VCr$_4$TlS$_8$ (Cm) by DFT-r2SCAN => V/N 18.6 A^3/atom
TiLa$_4$O$_4$Se$_4$ (C2/m) by DFT-r2SCAN => La 5d electron count per atom (filled states) 1.4, occupied La 5d band center relative to the valence band maximum -2.98 eV, La 4f electron count per atom (filled states) 0.2, occupied La 4f band center relative to the valence band maximum -2.08 eV, Ti 3d electron count per atom (filled states) 2.3, occupied Ti 3d band center relative to the valence band maximum -3.17 eV
Nb6VRh (Pm-3) by DFT-r2SCAN => optical reflectivity R at 450 nm 63 %, optical reflectivity R at 550 nm 68 %, optical reflectivity R at 633 nm 67 %, optical reflectivity R at 650 nm 68 %
Zn$_2$Au$_2$Mg$_3$ (Cmmm) by DFT-r2SCAN => absorption cross section per particle volume (C$_{abs}$/V) for a small sphere immersed in water, 400 to 700 nm 12 μm²/μm³, absorption cross section per particle volume (C$_{abs}$/V) for a small sphere immersed in water, 700 to 1350 nm 1.9 μm²/μm³
HfPt9In2 (P4/mmm) by DFT-r2SCAN => computed energy gap 0.00 eV
SnInCu$_2$La (P4/nmm) by DFT-r2SCAN => Fermi-level DOS including spin-orbit effects 0.40 per eV per atom
AlMnLa$_3$S$_7$ (P6$_3$) by r²SCAN shifted to the HSE06 gap => direct absorption onset at α = 1 μm⁻¹ 3.11 eV, computed absorption onset energy minus bandgap 0.11 eV, direct absorption onset at α = 10 μm⁻¹ 3.44 eV, coefficient of direct absorption for 589 nm light 0.00 per μm, ideal PCE at 0.5 μm absorber thickness (direct transitions only) 3.2 %
MnCaB$_4$ (Pbam) by DFT-r2SCAN => mean net atomic charge of Ca from Bader analysis 1.35 e, mean net atomic charge of Mn from Bader analysis 0.77 e, mean net atomic charge of B from Bader analysis -0.53 e
In$_3$AgPt$_2$Y$_3$ (P$\bar{6}$2m) by DFT-r2SCAN => Fermi-level DOS including spin-orbit effects 0.41 per eV per atom
Al$_3$RhZr$_3$Ge$_2$ (P$\bar{6}$2m) by DFT-r2SCAN => Ge 4s electron count per atom (filled states) 1.2, occupied Ge 4s band center relative to the Fermi level -9.88 eV, Ge 4p electron count per atom (filled states) 3.0, occupied Ge 4p band center relative to the Fermi level -3.87 eV
AlScBa$_2$Se$_5$ (Cmc2$_1$) by r²SCAN+rVV10 => electron DOS effective mass 0.68 m₀, electron effective density of states (Nc) at 300 K 1.4e+19 cm^-3, ΔE to next CB 0.33 eV, hole mass 1.3 m₀, density-of-states mass m$_d$* for holes 1.7 m₀, effective DOS N$_v$ (T = 300 K) 5.4e+19 cm^-3
Sc$_2$Ag$_5$F$_{12}$ (C2/m) by DFT-HSE06 => computed energy gap 1.68 eV
K2Ni(SO4)2·6H2O (P21/c) by r²SCAN+U => effective electron mass in the b direction 25 m₀, electron effective mass along the c axis 46 m₀
AuIrNi$_2$ (P4/mmm) by DFT-r2SCAN => product of resistivity and electron mean free path along the least favourable axis 17.1 ×10⁻¹⁶ Ω m²
V2Mo (I4/mmm) by DFT-r2SCAN => real part of the dielectric function at 633 nm -1.6, ε″(633 nm) 29
Ra2CuHgO4 (P4/mmm) by DFT-r2SCAN => electron DOS effective mass 1.9 m₀, electron effective density of states (Nc) at 300 K 6.3e+19 cm^-3, energy of the next same-spin conduction band above the lowest conduction band 0.55 eV, hole mass 0.52 m₀, density-of-states mass m$_d$* for holes 2.1 m₀, effective DOS N$_v$ (T = 300 K) 7.6e+19 cm^-3
Ag$_3$GaP$_2$O$_8$ (C2/m) by DFT-r2SCAN => mass density 5.86 g/cm^3
MgSr$_2$P$_2$ (Cmc2$_1$) by r²SCAN+rVV10 shifted to the HSE06 gap => refractive index in the long-wavelength limit 2.63, ε$_∞$ 6.89, index of refraction n for 589 nm light 2.98, long-wavelength refractive-index anisotropy 0.036, birefringence Δn at 589 nm 0.079, direct absorption onset at α = 1 μm⁻¹ 2.26 eV
Pd$_3$Cs$_2$Te$_4$ (Fmmm) by r²SCAN+rVV10 => electric field gradient (EFG) V$_{zz}$ at cesium nuclei 6.20 ×10²¹ V/m², Cs quadrupolar asymmetry parameter η$_Q$ 0.67, absolute value of the nuclear quadrupole coupling constant of cesium 0.514 MHz, maximum cesium nuclear quadrupole resonance (NQR) frequency 0.105 MHz, electric field gradient (EFG) V$_{zz}$ at tellurium nuclei 1.22 ×10²¹ V/m², Te quadrupolar asymmetry parameter η$_Q$ 0.80
Pd$_4$Ba$_2$Ge$_3$Sb (P$\bar{4}$m2) by DFT-r2SCAN => imaginary part of the interband dielectric function at 3 eV 6.8, imaginary part of the interband dielectric function at 5 eV 8.4
AuPd$_4$Sr$_2$As$_3$ (P$\bar{4}$m2) by DFT-r2SCAN => unscreened Drude plasma frequency ħω_p 4.21 eV, minimum principal-axis bare plasma energy ħω_p,min 3.04 eV, lowest plasmon excitation energy 13.09 eV, −ε$_1$/ε$_2$ at 633 nm 0.23, α$_s$ (opaque sample) 45 %, daylight transmittance of a 10 nm film 41 %
uranium monoarsenide (R$\bar{3}$m) by DFT-r2SCAN => absorption cross section per particle volume (C$_{abs}$/V) for a small sphere immersed in water, 400 to 700 nm 12 μm²/μm³, absorption cross section per particle volume (C$_{abs}$/V) for a small sphere immersed in water, 700 to 1350 nm 8.5 μm²/μm³
Zn3SbI3 (Pm) by r²SCAN+rVV10 => hole effective mass along b 0.12 m₀, hole effective mass at 15° from [101] 1.8 m₀, hole effective mass at 12° from [10$\bar{1}$] 1.9 m₀
PdRh$_2$MgSc$_4$ (R$\bar{3}$m) by DFT-r2SCAN => incompressibility 110 GPa
GeF4 (I-43m) by r²SCAN+rVV10 => electron band mass 0.72 m₀
AgPd$_3$Zr$_6$Hf$_2$ (P4/mmm) by DFT-r2SCAN => imaginary part of the interband dielectric function at 3 eV 15, imaginary part of the interband dielectric function at 5 eV 11
InY$_2$CaO (P4/mmm) by DFT-r2SCAN => absorption cross section per particle volume (C$_{abs}$/V) for a small sphere immersed in water, 400 to 700 nm 20 μm²/μm³, absorption cross section per particle volume (C$_{abs}$/V) for a small sphere immersed in water, 700 to 1350 nm 3.9 μm²/μm³
GaCoSr$_2$O$_5$ (Cmc2$_1$) by r²SCAN+U shifted to the HSE06 gap => direct absorption onset at α = 1 μm⁻¹ 3.34 eV, computed absorption onset energy minus bandgap 0.11 eV, direct absorption onset at α = 10 μm⁻¹ 3.82 eV, coefficient of direct absorption for 589 nm light 0.00 per μm, ideal PCE at 0.5 μm absorber thickness (direct transitions only) 1.9 %
In$_3$Sr$_3$Ba (R$\bar{3}$m) by DFT-r2SCAN => V/N 39.4 A^3/atom
TlAmTe2 (R-3m) by r²SCAN+rVV10 => V/N 35.1 A^3/atom
AuCeKS$_3$ (Cmcm) by r²SCAN + spin-orbit coupling => valence-band spin splitting 0.00 meV, valence-band spin-splitting strength α$_v$ 0.00 eV Å, spin splitting Δ$_{CB}$ 0.00 meV, conduction-band spin-splitting constant α 0.00 eV Å
Ba2SnAsP (P21/m) by r²SCAN+rVV10 => NN Sn–As separation 2.65 angstrom, NN Sn–P separation 2.69 angstrom, NN Ba–P separation 3.23 angstrom, NN Ba–As separation 3.27 angstrom